First-principles data

Ruddlesden–Popper Ti$_2$Sr$_3$O$_7$ (I4/mmm)
functional: HSE06
computed lowest direct bandgap: 3.73 eV

Mn$_8$MgSi$_{10}$O$_{30}$ (P1)
functional: HSE06
computed lowest direct bandgap: 0.59 eV